Sn3SeTe2 in P-3m1, no. 164
functional: PET-OMAD-S (machine-learned potential)
lowest optical-branch frequency at the BZ center (negative for an imaginary mode): 30.37 cm⁻¹

In5Ga3Sb4As4 in R3m
functional: PET-MAD-S 1.6 (machine-learned potential)
lowest optical-branch frequency at the BZ center (negative for an imaginary mode): 21.34 cm⁻¹

YZr8 in P6/mmm
functional: MACE-MPA-0 (machine-learned potential)
lowest optical-branch frequency at the BZ center (negative for an imaginary mode): 67.42 cm⁻¹

BaTiSe3 in P3m1, no. 156
functional: PBEsol
lowest optical-branch frequency at the BZ center (negative for an imaginary mode): 77.85 cm⁻¹

Co2NiGe in P4/mmm, no. 123
functional: MACE-MPA-0 (machine-learned potential)
remark: doubtful: it relaxed to a cell whose proportions differ from the given one's by over 8%
lowest optical-branch frequency at the BZ center (negative for an imaginary mode): 126.5 cm⁻¹

Sc3S4 in Cmmm
functional: PBEsol
lowest optical-branch frequency at the BZ center (negative for an imaginary mode): 136.6 cm⁻¹

BaEu4Y4 in I4/mmm
functional: PET-OMat-S (machine-learned potential)
lowest optical-branch frequency at the BZ center (negative for an imaginary mode): 56.37 cm⁻¹

Fe5Co2Ni in F222, no. 22
functional: MACE-MPA-0 (machine-learned potential)
lowest optical-branch frequency at the BZ center (negative for an imaginary mode): 82.97 cm⁻¹

In3Cu2Co2Sb3 in P3m1, no. 156
functional: PBEsol
lowest optical-branch frequency at the BZ center (negative for an imaginary mode): 51.60 cm⁻¹

Zr2ScRh3 in Immm
functional: PET-OMat-S (machine-learned potential)
lowest optical-branch frequency at the BZ center (negative for an imaginary mode): 81.98 cm⁻¹

ScI3 in P63/m, no. 176
functional: PBEsol+U
lowest optical-branch frequency at the BZ center (negative for an imaginary mode): 29.38 cm⁻¹

Y2Sb in P4/nmm, no. 129
functional: PBEsol
lowest optical-branch frequency at the BZ center (negative for an imaginary mode): 76.99 cm⁻¹

K3LuH2F4 in C2/m, no. 12
functional: PET-MAD-S 1.6 (machine-learned potential)
lowest optical-branch frequency at the BZ center (negative for an imaginary mode): 77.49 cm⁻¹

Zn2SnTe3 in P-3m1, no. 164
functional: HSE06
lowest optical-branch frequency at the BZ center (negative for an imaginary mode): -25.93 cm⁻¹

Pb2Zn3S4Se in R3m, no. 160
functional: PET-MAD-S 1.6 (machine-learned potential)
lowest optical-branch frequency at the BZ center (negative for an imaginary mode): -31.53 cm⁻¹

Ce2S2Te in P-3m1, no. 164
functional: PBEsol
lowest optical-branch frequency at the BZ center (negative for an imaginary mode): 77.29 cm⁻¹

C18H10S2 in P21/c
functional: rVV10
lowest optical-branch frequency at the BZ center (negative for an imaginary mode): 51.12 cm⁻¹

ZrPtAu7 in Imm2, no. 44
functional: SevenNet-0 (machine-learned potential)
lowest optical-branch frequency at the BZ center (negative for an imaginary mode): 41.22 cm⁻¹

ZrNiSi3 in Cmmm, no. 65
functional: PBEsol
lowest optical-branch frequency at the BZ center (negative for an imaginary mode): 85.02 cm⁻¹

Mn2Ir4TlAl in P4/mmm, no. 123
functional: PET-OMat-S (machine-learned potential)
remark: not the ground state
lowest optical-branch frequency at the BZ center (negative for an imaginary mode): 81.01 cm⁻¹

KGdSeS in P2/m, no. 10
functional: PBEsol
lowest optical-branch frequency at the BZ center (negative for an imaginary mode): 64.93 cm⁻¹

KHCl2 in R-3m
functional: PBEsol
lowest optical-branch frequency at the BZ center (negative for an imaginary mode): 84.46 cm⁻¹
average high-frequency dielectric constant: 2.152
mean long-wavelength refractive index: 1.467
birefringence (n_e − n_o): 0.190

NbWMo2Rh2 in Imm2, no. 44
functional: PBEsol
lowest optical-branch frequency at the BZ center (negative for an imaginary mode): -58.99 cm⁻¹

Mg4CdSnS6 in P2/m
functional: MACE-MPA-0 (machine-learned potential)
lowest optical-branch frequency at the BZ center (negative for an imaginary mode): 54.10 cm⁻¹

CdSn3O4 in I4mm
functional: MACE-MPA-0+D3(BJ) (machine-learned potential)
lowest optical-branch frequency at the BZ center (negative for an imaginary mode): 34.91 cm⁻¹

Cu4P3S4 in P-1, no. 2
functional: PET-OMAD-S (machine-learned potential)
lowest optical-branch frequency at the BZ center (negative for an imaginary mode): 52.66 cm⁻¹

In4GaAsSb4 in Imm2, no. 44
functional: PET-OMat-S (machine-learned potential)
lowest optical-branch frequency at the BZ center (negative for an imaginary mode): 32.59 cm⁻¹

Nb2BiN6 in C2/m, no. 12
functional: PBEsol
lowest optical-branch frequency at the BZ center (negative for an imaginary mode): -284.3 cm⁻¹

ordered Mg0.25Zn0.75Ni in P4/mmm, no. 123
functional: PBEsol
lowest optical-branch frequency at the BZ center (negative for an imaginary mode): 132.0 cm⁻¹

PbZnTe2 in R3m, no. 160, +2% biaxial strain in the (0001) plane
functional: HSE06+D3
lowest optical-branch frequency at the BZ center (negative for an imaginary mode): 21.86 cm⁻¹

In2SnS in I-42d, no. 122
functional: MACE-MPA-0+D3(BJ) (machine-learned potential)
lowest optical-branch frequency at the BZ center (negative for an imaginary mode): 40.03 cm⁻¹

VNi2Si3 in R3m, no. 160
functional: PET-OMat-S (machine-learned potential)
lowest optical-branch frequency at the BZ center (negative for an imaginary mode): 115.2 cm⁻¹